Relaxed structures from a DFT study of the gas-phase protolysis GeCl2(OCH3)2 + CH3OH → GeCl(OCH3)3 + HCl

They can include metastable forms and fragments. Learned potentials proposed many of the starting structures.

A free molecule (2 C, 2 Cl, 1 Ge, 6 H and 2 O atoms, singlet), relaxed in ωB97X-D3(BJ):
13
pbc="F F F"
C -0.323 2.642 0.48
H -0.325 2.931 -0.585
H 0.69 2.792 0.891
H -1.026 3.287 1.024
O -0.761 1.296 0.654
Ge 0.145 0.017 -0.095
Cl 0.225 0.282 -2.208
Cl 2.16 0.005 0.596
O -0.658 -1.467 0.316
C -0.127 -2.696 -0.177
H 0.898 -2.867 0.192
H -0.122 -2.719 -1.28
H -0.776 -3.503 0.192

A free molecule (3 C, 1 Cl, 1 Ge, 9 H and 3 O atoms, singlet), relaxed in ωB97X-D3(BJ):
17
pbc="F F F"
C -1.822 2.011 0.296
H -1.776 2.293 -0.769
H -2.661 1.31 0.445
H -2.007 2.915 0.895
O -0.589 1.449 0.737
Ge -0.032 -0.034 0.007
Cl -1.516 -1.558 0.288
O 0.223 0.209 -1.701
C 0.631 -0.898 -2.5
H 1.617 -1.277 -2.186
H -0.102 -1.722 -2.452
H 0.7 -0.548 -3.54
O 1.457 -0.538 0.76
C 1.456 -0.84 2.153
H 2.471 -1.171 2.421
H 1.201 0.047 2.756
H 0.746 -1.65 2.39
